Computed values

At the r²SCAN level, an O atom (bonded to 1 In and 2 Ga; 3.78 Å from the defect) at an O vacancy (charge 0; the missing O was bonded to 1 In, 1 Ga and 1 Zn; nearest metals Zn at 1.6 Å, Ga at 1.6 Å, In at 2.2 Å, Ga at 3.2 Å and Ga at 3.7 Å) in amorphous In-Ga-Zn-O (In:Ga:Zn = 3:2:1) (remark: such values missed their lab check; a learned potential made the glass) shows an oxygen-17 quadrupolar coupling C_Q of 5.32 MHz and an electric field gradient asymmetry parameter of 0.38.